atomic Si adsorbed on Si-terminated C49-TiSi2(021) (axes a < c < b) | r2SCAN+rVV10//rev-vdW-DF2 (remark: the same calculation in rev-vdW-DF2 missed its lab check) | formation energy relative to SiH$_{4}$(g) and H$_{2}$(g): -0.20 eV
Mo(NH$_{2}$)(HI) adsorbate on the mixed molybdenum/nitrogen termination of beta-Mo$_{2}$N(001) | r2SCAN+rVV10//rev-vdW-DF2 (remark: the same calculation in rev-vdW-DF2 missed its lab check) | formation energy ΔE$_{f}$ with respect to solid molybdenum and gaseous HI, NH$_{3}$ and H$_{2}$: -0.48 eV
O-site N dopant in amorphous InGaZnO (In/Ga/Zn = 2/3/1), at an O site with original Ga–O bonds of 1.87 and 2.04 Å and In–O bonds of 2.26 and 2.41 Å, E$_{F}$ at the CBM, referenced to ½N$_{2}$ and ½O$_{2}$ | HISS (remark: a learned potential made the glass; not checked against measurements, and a related check on crystals missed; one site in one model; may include the glass's own relaxation) | formation energy in charge state +1: 6.66 eV | formation energy in charge state -1: 3.22 eV
F-precovered Ir(111) (9.7 F per nm²) with adsorbed N(CH$_{3}$)$_{2}$, A = 1.03 nm² | r2SCAN+rVV10//rev-vdW-DF2 (remark: the same calculation in rev-vdW-DF2 missed its lab check on clean surfaces) | formation energy relative to CH$_{4}$(g), NH$_{3}$(g) and H$_{2}$(g): 0.16 eV | adsorption energy penalty vs. the clean surface (positive = weaker binding): -1.04 eV
atomic O adsorbed on Mo(111) | r2SCAN+rVV10//rev-vdW-DF2 (remark: the same calculation in rev-vdW-DF2 missed its lab check) | formation energy relative to H$_{2}$O(g) and H$_{2}$(g): -1.38 eV
interstitial O in amorphous In-Zn oxide (In:Zn = 1:1), at a site where it rests at charge 0 as a peroxide ion, with O bonded to Zn at 2.02 Å, In at 2.24 Å, and O bonded to In at 2.19 Å, In at 2.32 Å, Fermi level at the conduction band minimum, against ½O2 | DD-PBE0 (remark: a learned potential made the glass; not checked against measurements, and a related check on crystals missed; a single hole may be bound too weakly; one site in one model; includes a lasting rearrangement of the glass) | formation energy in charge state -1: 0.31 eV
O-site F dopant in amorphous InGaZnO (In/Ga/Zn = 4/1/1), where the host O had bonds of 1.98 Å to Ga and 2.11, 2.23 and 2.43 Å to In, Fermi level at the bottom of the conduction band, with respect to 1/2 F$_{2}$ and 1/2 O$_{2}$ | HSE06 (relaxed in HSE06) (remark: a learned potential made the glass; not checked against measurements; one site in one model) | formation energy in charge state +1: -1.25 eV
an interstitial N2 molecule in amorphous In-Zn oxide (In:Zn = 2:1), at a site beside a void where it rests at charge 0 as an N2 molecule, with N bonded to no metal, and N bonded to no metal, Fermi level at the conduction band minimum, against N2 gas | r2SCAN (remark: a learned potential made the glass; not checked against measurements; without dispersion; one site in one model) | formation energy in charge state 0: 1.18 eV